With r2SCAN molecular dynamics, we obtain for the recoil ejection of Ti from the surface of clean TiN(100) surface after addition of 8.4 O/nm² (kick along the outward normal to the Ti atom, which has 1 Ti-N and 4 Ti-O bonds to the surface and lies 0.25 Å below the highest atom, 0.71 nm² cell at 0 K) (remark: not checked against measurements; the free atom's calculated spin isn't the real one's) an outward kinetic energy left to the Ti once it has escaped (estimated after a recoil of 19.31 eV) of 0.20 eV and an outward kinetic energy left to the Ti once it has escaped (estimated after a recoil of 25.94 eV) of 7.33 eV.